Simulation summary

Within r2SCAN, the (11-20) surface of PrWN3 (R3c) (remark: 4f levels left out) is found to have an ionization energy of 5.48 eV.

Within r2SCAN, a (1 1 0) slab of monoclinic MgWO4 (magnesium tungsten oxide) (C2/m, monoclinic) is found to have an ionization energy of 7.09 eV.

monoclinic Cs2ScTiO3N(0 0 1) surface (P21/m, monoclinic) was studied in r²SCAN+rVV10, where its ionization energy equals 2.28 eV.

The (11-20) surface of PaOF3 (R-3c) was studied in r²SCAN+rVV10, where its ionization energy equals 9.32 eV.

Within r2SCAN, tetragonal Al4SiC4(0 0 1) surface (I-42m, tetragonal) is found to have an ionization energy of 4.42 eV.

Within r2SCAN, monoclinic La2BN3(1 0 0) surface (P21/c, monoclinic) is found to have an ionization energy of 2.90 eV.

Within r²SCAN+rVV10, a (11-20) slab of rhombohedral Al2S3 (aluminum sulfide) (R3m, rhombohedral) is found to have an ionization energy of 6.69 eV.

Within r2SCAN, a (01-12) slab of trigonal Ti4V2O9 (titanium vanadium oxide) (P-3c1, trigonal) is found to have an ionization energy of 3.14 eV.

Within r²SCAN+rVV10, a (1 0 1) slab of orthorhombic NaGaO2 (sodium gallium oxide) (Pnma, orthorhombic) is found to have an ionization energy of 4.07 eV.

A (1 1 0) slab of cubic Ca6Sn2O (calcium tin oxide) (Fm-3m, cubic) was studied in r2SCAN, where its ionization energy equals 2.06 eV.

Within r²SCAN+rVV10, B1 BaS(1 0 0) surface is found to have an ionization energy of 4.44 eV. Experimentally, BaS (cubic, Fm-3m) has an ionisation energy of 4.9 eV (298 K, photoelectric threshold).

half-Heusler TiIrAs(1 1 0) surface was studied in r2SCAN, where its ionization energy equals 4.26 eV.

A (0 1 0) slab of orthorhombic LiZr2N3 (lithium zirconium nitride) (Immm, orthorhombic) was studied in r2SCAN, where its ionization energy equals 4.24 eV.

Within r2SCAN, orthorhombic BiAsO3(0 1 1) surface (P212121, orthorhombic) is found to have an ionization energy of 5.67 eV.

Within r2SCAN, the (210) surface of CsSrCaLaMg8Al8N16 (I-4) is found to have an ionization energy of 2.87 eV.

A (1 1 0) slab of orthorhombic ZnIn2SnN4 (zinc indium tin nitride) (Pmn21, orthorhombic) was studied in r²SCAN+rVV10, where its ionization energy equals 5.54 eV.

monoclinic NbAsO4(1 0 0) surface (P21/c, monoclinic) was studied in r²SCAN+rVV10, where its ionization energy equals 7.35 eV.

Within r2SCAN, a (10-10) slab of trigonal AgMg2InO4 (silver magnesium indium oxide) (P-3m1, trigonal) is found to have an ionization energy of 4.75 eV.

Within r2SCAN, tetragonal K2PdSi5S12(1 1 0) surface (I4/mcm, tetragonal) is found to have an ionization energy of 4.99 eV.

Within r2SCAN, cubic BaSrAlTaO6(1 1 0) surface (F-43m, cubic) is found to have an ionization energy of 6.11 eV.

Within PBEsol, monoclinic LiAsO3(1 0 0) surface (C2/m, monoclinic) is found to have an ionization energy of 7.34 eV.

The (010) surface of ZnInGeAs3 (Cm) was studied in r²SCAN+rVV10, where its ionization energy equals 5.09 eV.

Within r²SCAN+rVV10, a (1 0 0) slab of monoclinic NiPdF8 (nickel palladium fluoride) (C2, monoclinic) (spin-paired calculation) is found to have an ionization energy of 9.70 eV.

Within r²SCAN+U, wurtzite MnO(10-10) surface (P63mc, hexagonal) is found to have an ionization energy of 4.12 eV.

The (111) surface of Mg2RuH6 (Fm-3m) was studied in r²SCAN+rVV10, where its ionization energy equals 5.61 eV.

Within r2SCAN, a (1 0 0) slab of orthorhombic Ca3Sn2O7 (calcium tin oxide) (Cmc21, orthorhombic) is found to have an ionization energy of 4.89 eV.

orthorhombic HTeO3(1 0 0) surface (Pna21, orthorhombic) was studied in r²SCAN+D4, where its ionization energy equals 7.27 eV.

The (0001) surface of Li3Ag2Sc3In2O10 (P-3m1) was studied in r2SCAN, where its ionization energy equals 3.90 eV.

orthorhombic La3NTe3(0 0 1) surface (Cmce, orthorhombic) was studied in r²SCAN+rVV10, where its ionization energy equals 4.98 eV.

Within r²SCAN+rVV10, a (0 1 1) slab of orthorhombic Cs2PdTe2 (cesium palladium telluride) (Immm, orthorhombic) is found to have an ionization energy of 3.21 eV.

rhombohedral CsTiO(OH)3(0001) surface (R-3m, rhombohedral) was studied in r2SCAN, where its ionization energy equals 5.98 eV.

orthorhombic Be2Zn3Al5As5Te5(5 1 0) surface (P2221, orthorhombic) was studied in r2SCAN, where its ionization energy equals 5.53 eV.